DFT results

La2Cu2Ga (Immm) by r2SCAN meta-GGA -> magnetic moment per atom 0.00 μ_B/atom